Simulation summary

compound; space group; functional; result
Ni15Fe4Si; P4/mmm; DFT-r2SCAN; average volume per atom 11 A^3/atom
CeAg2TlBr6; R3; r²SCAN+U; "ab-plane hole mass 13 m_0; c-axis hole effective mass 7.8 m_0"
Fe3VSc2; P63/mmc; DFT-r2SCAN; "magnitude of the V quadrupole coupling constant 7.04 MHz; position of the highest-frequency peak in the vanadium NQR spectrum 1.51 MHz; EFG tensor eigenvalue Vzz for Fe -4.94 ×10²¹ V/m²; Fe-site field-gradient asymmetry parameter 0.37"
PdY3Si3; C2/m; DFT-r2SCAN; "absorption cross section per unit volume of a small sphere in water from 400 to 700 nm 14 μm²/μm³; absorption cross section per unit volume of a small sphere in water from 700 to 1350 nm 7.4 μm²/μm³"